{"compound": "monoclinic AgRb5C2O6F2", "space_group": "Pm", "method": "LDA", "remark": "doubtful: it includes the strain energy of another functional's geometry", "ΔEf [eV atom⁻¹]": -2.0}
{"compound": "monoclinic Sn5Ge4C3", "space_group": "Cm", "method": "r2SCAN", "density [g/cm3]": 6.086, "mean nearest-neighbour distance [Å]": 2.158, "unit cell dimension a [Å]": 17.80, "b [Å]": 3.239, "length of lattice vector c [Å]": 9.680, "conventional unit cell angle β [deg]": 115.9}
{"compound": "hexagonal ZnZrSi", "space_group": "P-6m2", "method": "AM05", "density of states within about 0.2 eV of the Fermi energy [states/eV per atom]": 0.163, "mean magnitude of the group velocity on the Fermi surface [10⁵ m/s]": 4.709}
{"compound": "Ag2PtF6", "space_group": "R-3", "method": "PBEsol", "remark": "doubtful: two programs disagree under PBEsol", "aggregate shear-wave velocity VS [km s⁻¹]": 0.932, "Debye temperature from elastic wave velocities [K]": 128.6}
{"compound": "cubic In2Ir", "space_group": "Fm-3m", "method": "PBEsol", "cell volume per atom [Å³/atom]": 21}
{"compound": "RuN2", "space_group": "Pnnm", "method": "r2SCAN-L", "cell volume per atom [Å³/atom]": 9}
{"compound": "Cu2MnSiSe2Te2", "space_group": "Fmm2", "method": "r2SCAN", "lowest ω_opt(Γ) (< 0 if imaginary) [cm-1]": 48.54}
{"compound": "rhombohedral NbTaAgLiO6", "space_group": "R3", "method": "MACE-MPA-0+D3(BJ) (machine-learned potential)", "c44 [GPa]": 53.44, "maximum phonon frequency at Γ (simulation cell) [cm-1]": 879.4, "excess enthalpy over a mechanical mixture of R3 LiAgTa2O6 and R3 LiAgNb2O6 [meV/atom]": -0.089, "Poisson's ratio (Hill)": 0.300, "speed of sound (longitudinal, polycrystalline) [km s⁻¹]": 5.529, "aggregate shear-wave velocity VS [km s⁻¹]": 2.953}
{"compound": "ScRhNiLi", "space_group": "F-43m", "method": "HSEsol", "density of states within about 0.2 eV of the Fermi energy [states/eV per atom]": 0.255, "mean magnitude of the group velocity on the Fermi surface [10⁵ m/s]": 8.552}
{"compound": "Ga2AlB2Sb5", "space_group": "Cm", "method": "LDA", "remark": "doubtful: the gap is so narrow that the bands may be crossed or inverted", "calculated band gap [eV]": 0.1}
{"compound": "rhombohedral CdCN2", "space_group": "R-3m", "system": "shear strain of +1.5% between the [0001] and [11-20] directions", "method": "r2SCAN", "remark": "without LO-TO splitting", "highest Γ-point phonon frequency [cm-1]": 2075}
{"compound": "SC16 GaAs", "system": "+2% strain applied along the [001] axis", "method": "PBEsol", "lowest ω_opt(Γ) (< 0 if imaginary) [cm-1]": 60.42}